Computed values

* Y6P3TeSe2 (P-1), Br substituting for Se, 1 in 6: DFT (PBEsol) electronic density of states near the Fermi level (within about 0.4 eV) 0.336 states/eV per atom
* Al4 Ir3 Pt1 (P4/mmm), (110)-oriented surface, d_slab = 8.2 Å: MS-PBEl work function φ 5.06 eV
* Bi2 O9 Si3 (P6_3/m), Re_Si defect, site fraction 1/6: DD-RSH-CAM (remark: doubtful) computed max. energy gap near EF 3.977 eV
* C2 Ge7 Sn1 (I-4m2), (100)-oriented surface, d_slab = 5.6 Å: HISS computed bandgap energy 0.00 eV